Calculated properties

r2SCAN on HSE06 geometries predicts that a complex of a Si dopant on a Hf site and a Ti dopant on a Hf site in monoclinic HfO2 [P2_1/c, #14] (charge +1, spin 1/2, about C1 symmetry, nucleus: Hf with 7 O at 2.05 to 2.23 Å, 3.71 Å from the atom with the most spin) (remark: a lower, rearranged state exists) has an integrated spin magnetization in the atom's Voronoi volume of -0.004 electrons.

HSE06 predicts that P on Si's site next to vanadium (V, which isn't a vacancy) on Si's site in 4H-SiC [P63mc] (4H polytype, charge +1, spin 1/2, on the quasi-cubic site of Si and the quasi-cubic site of Si, about C1 symmetry, nucleus: P with 4 C at 1.78 to 1.82 Å, part of the defect, 3.12 Å from the atom with the most spin) has an integrated spin magnetization in the atom's Voronoi volume of 0.009 electrons, a s-projected spin magnetization within the atom's PAW sphere of 0.004 electrons, a p-orbital spin population in the atom's PAW sphere of 0.007 electrons and a d contribution to the site's PAW-sphere spin magnetisation of -0.001 electrons.